We ran DD-RSH-CAM on interstitial hydrogen in monoclinic SiSeS (No. 12) and found that its transition level above valence band (+1/-1) is 2.39 eV and its transition level below conduction band (+1/-1) is 1.60 eV.